Computed values

RPBE on rescaled r²SCAN geometries run on Ag (silver) (Fm-3m, no. 225), In-Rh complex formed by replacing two Ag atoms with one In and one Rh, 108-site supercell, 2.74 Å apart, on lattice sites 2.90 Å apart, sharing 4 host neighbours (remark: the same calculation in r2SCAN missed its lab check on indium's pairs in Cu and Ag) finished: binding energy (positive if they attract) = 0.175 eV
PBEsol run on polar orthorhombic (Pca21) ZrO2 with Gd on 6.25% of the cation sites and compensating vacancies on 1.56% of the O sites, (111) film at +2% biaxial strain, one quasi-random Zr30Gd2O63 cell, uniform polarization reversal through the tetragonal structure (remark: the same calculation in r2SCAN+rVV10 missed its lab check; the tetragonal structure is distorted; real films switch at far lower fields) finished: intrinsic coercive field from the path's steepest slope (forward) = 7.9 MV/cm, intrinsic coercive field from the path's steepest slope (backward) = 7.1 MV/cm
ωB97M-V//r²SCAN+rVV10 run on aminated monoclinic HfO2(001) with bridging NH2 at 3.8 per nm² and bridging OH at 3.8 per nm², etch step *Hf + *OH + HCl(g) → *Hf-Cl + H2O(g) (HCl turning OH into H2O), 1.06 nm² cell (remark: not checked against measurements; the surface is metastable, as it has a lower form) finished: adsorption energy before reaction (negative if bound) = -0.25 eV, reaction energy (from the separated reactants to the separated products, at the best site found) = 0.72 eV
r²SCAN+rVV10 run on β-Si3N4(0001) with 6.0 NH2/nm² and 6.0 NH/nm², loss peak (mostly the wag of NH2 bonded to two Si) in the infrared difference spectrum (after less before, reacting groups only, field normal to the surface, 20 cm-1 line width) of the step N-MoCl4* + NH3 → N-MoCl3(NH2)* + HCl (earlier: MoCl5 binds at N-H and loses Cl as HCl; one surface proton had also moved), 1.5 nm² cell (remark: such values missed their lab check in r2SCAN+rVV10; the product may have lower forms) finished: harmonic wavenumber = 1242 cm-1
HSE06-D3(BJ)//r²SCAN+rVV10 run on H/Si(001)-(2×1) surface, neutral N atom on Si's site, 2.36 nm² cell (remark: its k-points omit Γ, so the gap may be too wide) finished: calculated gap of the thin slab with its surface states (with N in the top atomic layer, without that site's H) = 1.77 eV, highest occupied level of the slab (with N in the top atomic layer, without that site's H, relative to vacuum) = -5.27 eV, lowest unoccupied level of the slab (with N in the top atomic layer, without that site's H, relative to vacuum) = -3.49 eV
transition-state theory on PBE0-D3(BJ) run on gas-phase reaction GeH3(NMe2) → GeH4 + MeN=CH2 (remark: not checked against measurements) finished: log10 of the high-pressure rate constant in s⁻¹ (200 °C) = -21.7, log10 of the high-pressure rate constant in s⁻¹ (300 °C) = -15.6, log10 of the high-pressure rate constant in s⁻¹ (400 °C) = -11.3
rev-vdW-DF2 run on Sn in place of one Ru atom in the top plane of the Ru(10-10) surface finished: height of Sn above the clean surface's top atoms = 0.46 Å, displacement of Sn from the lattice site = 0.46 Å, distance from Sn to the nearest Ru = 2.79 Å, Bader charge of Sn = 0.34 e, largest displacement of a host atom = 0.10 Å
ωB97M(2) with measured sublimation enthalpies and rev-vdW-DF2's formation energy of the solid run on reaction 11/2 AlH3(N(CH3)3)(g) + TaF5(g) → Al3Ta(s) + 5/2 AlHF2(g) + 11/2 N(CH3)3(g) + 7 H2(g) (remark: the same calculation in ωB97M-V missed its lab check) finished: reaction enthalpy at 298 K = -0.81 eV
B2GP-PLYP-D3(BJ)//ωB97X-D3(BJ) run on Br atom loss from gaseous GeFBr3 to form GeFBr2 (remark: not checked against measurements) finished: bond dissociation energy at 0 K = 3.17 eV
HSE06 run on O vacancy close to the Si(001)/SiO2 interface, 0.2 Å into the Si from interface 2, at a site bonded to 2 Si (remark: one site in one model) finished: net spin moment (charge state +1) = 1 μB, shortest distance across the vacancy, Si-Si (charge state +1) = 4.55 Å, largest Hirshfeld spin of one atom, on Si (charge state +1) = 0.56 μB
r²SCAN molecular dynamics run on SiO2, recoiling O atom, α-quartz structure, bonded to 2 Si, 180-atom cell at 0 K, kicked along [0.45 0.55 -1 -0.62], 48° from pointing at a bonded neighbour, on a line that passes 0.6 Å from the O atom 4.5 Å ahead finished: farthest excursion of the struck atom (after a recoil of 11.9 eV) = 1.86 Å, farthest excursion of the struck atom (after a recoil of 14.3 eV) = 2.08 Å, farthest excursion of the struck atom (after a recoil of 17.2 eV) = 2.43 Å, farthest excursion of the struck atom (after a recoil of 20.6 eV) = 3.53 Å, farthest excursion of the struck atom (after a recoil of 22.6 eV) = 5.10 Å, farthest excursion of the struck atom (after a recoil of 24.8 eV) = 5.01 Å
HSE06 run on wurtzite AlN (P63mc), Tc on Al's site, in its lowest form at each charge (remark: not checked against measurements) finished: change in formation energy at a hydrostatic volume change of -1.5% (charge +2, Fermi level at the valence band top) = 89 meV, change in formation energy at a hydrostatic volume change of +1.5% (charge +2, Fermi level at the valence band top) = -87 meV, change in formation energy at -2% biaxial strain in the (001) plane (charge +2, Fermi level at the valence band top) = -90 meV, change in formation energy at +2% biaxial strain in the (001) plane (charge +2, Fermi level at the valence band top) = 84 meV, change in formation energy at -1% strain under uniaxial stress along [100] in the most favourable orientation (charge +2, Fermi level at the valence band top) = -25 meV, change in formation energy at +1% strain under uniaxial stress along [100] in the most favourable orientation (charge +2, Fermi level at the valence band top) = 19 meV
LAK with a full core hole on r²SCAN geometries run on amorphous oxide with a metal composition of In:Ga:Zn = 5:1:6, random O atom, defect-free (remark: such values missed their lab check; a learned potential made the glass) finished: onset of the O K-edge absorption (where the cross-section reaches 0.25 Mb, with 1 eV broadening, calibrated to ZnO's measured peak, mean over the 5 sites where it's bonded to 1 In and 3 Zn) = 531.85 eV, centroid of the O K-edge absorption (over 528 to 548 eV, with 1 eV broadening, calibrated to ZnO's measured peak, mean over 32 sites) = 538.38 eV, centroid of the O K-edge absorption (over 528 to 548 eV, with 1 eV broadening, calibrated to ZnO's measured peak, lowest of 32 sites) = 537.93 eV, centroid of the O K-edge absorption (over 528 to 548 eV, with 1 eV broadening, calibrated to ZnO's measured peak, highest of 32 sites) = 538.79 eV, scatter (1σ) of the centroid of the O K-edge absorption (over 32 sites) = 0.22 eV, centroid of the O K-edge absorption (over 528 to 548 eV, with 1 eV broadening, calibrated to ZnO's measured peak, mean over the 5 sites where it's bonded to 2 In and 2 Zn) = 538.35 eV
PBE0-D3(BJ) run on gaseous Al(vinyl)Cl2 finished: dipole moment = 2.20 D, HOMO energy = -8.55 eV, calculated HOMO-LUMO gap = 6.89 eV, zero-point energy = 119.3 kJ/mol, standard entropy at 298 K = 353 J/(mol K), harmonic wavenumber of the strongest infrared band = 601 cm-1
r²SCAN molecular dynamics run on bare p(2×2)-reconstructed Si0.5Ge0.5(100) surface with buckled dimers, recoil ejection of Ge from the surface, kick along the outward normal to the Ge atom, which has 1 Ge-Ge and 2 Ge-Si bonds to the surface and lies 0.01 Å below the highest atom, 1.22 nm² cell at 0 K (remark: not checked against measurements) finished: threshold recoil energy = 7.58 eV, ratio of the threshold recoil energy to the frozen-atom removal energy = 1.34
optB88-vdW//rev-vdW-DF2 run on reaction Rh(Me-amd)* + O* → Rh(CH3NC(CH3)NCH2)* + OH* on Rh(111), Me-amd: N,N'-dimethylacetamidinate (remark: the same calculation in rev-vdW-DF2 missed its lab check) finished: activation barrier from the separately adsorbed reactants = 1.18 eV